Relaxed structures from a DFT study of the recoil ejection of O from the surface of initially bare W(110), then modified (added O: 21.2 per nm²)

They can include metastable forms, forms that only their symmetry keeps from distorting, and reference structures, such as a clean host or a free molecule. Many lattices were held, and may come from another functional. Learned potentials proposed many of the starting structures, and made any amorphous part.

A slab (18 O and 60 W atoms), relaxed in r2SCAN with the first 24 atoms held:
78
Lattice="10.4849 0 0 -3.8127 8.0879 0 0 0 26.8" pbc="T T F"
W 1.43 0.674 2
W 6.672 0.674 2
W -0.953 2.022 2
W 4.289 2.022 2
W 1.906 3.37 2
W 7.149 3.37 2
W -0.477 4.718 2
W 4.766 4.718 2
W -2.86 6.066 2
W 2.383 6.066 2
W 0 7.414 2
W 5.242 7.414 2
W 0 0 4.235
W 5.242 0 4.235
W 2.86 1.348 4.235
W 8.102 1.348 4.235
W 0.477 2.696 4.235
W 5.719 2.696 4.235
W -1.906 4.044 4.235
W 3.336 4.044 4.235
W 0.953 5.392 4.235
W 6.196 5.392 4.235
W -1.43 6.74 4.235
W 3.813 6.74 4.235
W -0.006 7.427 6.42
W 1.423 0.666 6.46
W 6.683 0.674 6.454
W -0.943 2.008 6.47
W 4.277 2.046 6.465
W 1.925 3.363 6.492
W 7.152 3.364 6.462
W -0.463 4.702 6.475
W 4.761 4.705 6.512
W 2.392 6.064 6.479
W 7.622 6.052 6.455
W 5.235 7.389 6.492
W 5.234 0.066 8.613
W 0.904 5.446 8.613
W 2.874 1.259 8.681
W 8.131 1.314 8.683
W 5.752 2.67 8.721
W -1.876 3.993 8.704
W 6.209 5.353 8.736
W -1.402 6.689 8.664
W -3.784 8.031 8.691
W 0.525 2.63 8.766
W 3.338 3.968 8.845
W 3.843 6.668 8.777
O 1.368 4.064 9.99
O 2.069 6.872 10.085
W 1.528 0.497 10.867
W 6.864 0.532 10.897
W 4.33 1.821 10.937
W 9.548 1.797 10.902
O 3.472 3.637 10.875
W -0.429 4.465 10.95
W -2.665 5.947 10.926
W 0.063 7.152 10.927
W 7.194 3.227 10.985
W 5.411 7.292 10.962
W 5.089 4.696 11.098
O 5.082 0.339 12.004
O -2.059 4.492 12.149
O -1.506 7.178 12.138
O -0.104 0.48 12.167
O 7.86 1.754 12.157
O 5.574 3.036 12.184
O 0.904 5.695 12.159
O 6.232 5.947 12.203
O 3.659 7.221 12.197
O 2.606 1.714 12.361
O -0.071 3.014 12.371
O 4.093 4.926 13.064
W 2.615 5.886 13.181
W 1.358 2.524 13.464
O 1.9 4.112 14.035
O 2.497 6.666 14.684
O 0.955 1.588 14.827
